Calculated properties

Calculations on a CuInP2S6-type monolayer of AgBiP2Se6 in its polar form (polarization up, applied field D/ε0 normal to the layer, positive upward, frozen atoms) with DFT (PBEsol) (remark: not checked against measurements) yield a computed band-gap energy at -2 V/nm of 1.390 eV, a computed band-gap energy at -1 V/nm of 1.400 eV, a computed band-gap energy at -0.4 V/nm of 1.406 eV, a computed band-gap energy at 0 V/nm of 1.410 eV, a computed band-gap energy at 0.4 V/nm of 1.413 eV and a computed band-gap energy at 1 V/nm of 1.419 eV.